First-principles data

HSE06 predicts that HfTi2Rh4In (C2/m, #12) (remark: doubtful: it includes the strain energy of another functional's geometry) has a ΔE_mix vs. R-3m Hf3Rh4In and R-3m Ti3Rh4In of 29.02 meV atom⁻¹.